1. reaction MoCp2* + H* → Mo(Cp)* + CpH* on Si-terminated Mo3Si(110): harmonic transition-state theory on rev-vdW-DF2 (remark: this method missed its lab check on barriers; the saddle is only one stage's, and another may be higher; DFT didn't follow the whole path) log10 of the forward rate constant in site⁻¹ s⁻¹ at 200 °C and unit coverages 5.9, log10 of the forward rate constant in site⁻¹ s⁻¹ at 300 °C and unit coverages 7.3, log10 of the forward rate constant in site⁻¹ s⁻¹ at 400 °C and unit coverages 8.3, log10 of the site-normalized backward rate constant in s⁻¹ at unit coverages, 300 °C -4.6
2. conversion of HCl* + O* to OH* + Cl* over δ-Ni$_{2}$Si(100) with Ni termination (b the shortest axis, c the longest): harmonic transition-state theory on optB88-vdW//rev-vdW-DF2 (remark: the same calculation in rev-vdW-DF2 missed its lab check on barriers) log10 of the forward rate constant in site⁻¹ s⁻¹ at 200 °C and unit coverages 10.4, log10 of the forward rate constant in site⁻¹ s⁻¹ at 300 °C and unit coverages 10.8, log10 of the forward rate constant in site⁻¹ s⁻¹ at 400 °C and unit coverages 11.0, log10 of the site-normalized backward rate constant in s⁻¹ at unit coverages, 300 °C 2.6
3. AlN, Ni incorporated on the Al sublattice, 1×10^20 uncharged defects per cm³, each with 3 unpaired electrons, mean over directions: HSE06 (partly with r²SCAN force constants) + T-matrix and Boltzmann transport (remark: the same calculation in r2SCAN missed its lab check; leaves out scattering by the defect's spin or reorientation) κ$_{L}$ (300 K, defect mass perturbation only) 218 W m⁻¹ K⁻¹, κ$_{lat}$ at room temperature with the defect modeled as a pure force-constant perturbation 292 W m⁻¹ K⁻¹
4. Si(100)-(2×1):H (one H per dimer atom), reaction Si-H* + SiMe3(NHSiMe3) → Si-SiMe3* + SiMe3(NH2) (ligand exchange on a hydrogen-ended surface), computational cell spanning 1.18 nm^2: r²SCAN+rVV10 length of the new Si-Si bond in the product 2.37 Å
5. clean Ge(001)-2x1, reaction C2H4(g) → C2H4* (addition to dangling bonds; one C atom bonds to each site) at neighbouring atoms of two dimers in one row (bare Ge and bare Ge), 2.56 nm² simulation cell: transition-state theory on r²SCAN+rVV10 (remark: this method missed its lab check on barriers) base-10 logarithm of the per-site rate (s⁻¹, per free site) of barrier crossing from the gas at 1 Torr and 300 °C 4.4, base-10 logarithm of the per-site rate (s⁻¹, per free site) of barrier crossing from the gas at 1 Torr and 400 °C 4.1, base-10 logarithm of the per-site rate (s⁻¹, per free site) of barrier crossing from the gas at 1 Torr and 500 °C 3.8, log10 of the rate constant in s⁻¹ from the adsorbed state at 300 °C 9.2, log10 of the rate constant in s⁻¹ from the adsorbed state at 400 °C 9.6, log10 of the rate constant in s⁻¹ from the adsorbed state at 500 °C 10.0
6. wurtzite AlN with Mg on 6.25% of the cation sites and compensating vacancies on 2.08% of the N sites, unstressed, disorder represented by a single Al$_{45}$Mg$_{3}$N$_{47}$ quasirandom cell: DFT-HSE06 (remark: the same calculation in r2SCAN+rVV10 missed its lab check) kt2 (electromechanical coupling) 8.7 %
7. formation of adsorbed 1,3-cyclohexadiene and O* from cyclo[CH(O)CH$_{2}$CH$_{2}$CHCHCH]* on Rh(111), chd: 1,3-cyclohexadiene: optB88-vdW//rev-vdW-DF2 (remark: not checked against measurements) Δ$_{r}$E for separately adsorbed species -0.45 eV
8. reaction Al(C2H5)2(Cp)* → Al(C2H5)(Cp)* + C2H5* on Al/Sc-terminated Al3Sc(111): RPBE//rev-vdW-DF2 saddle-point energy with respect to the gaseous reactant 0.58 eV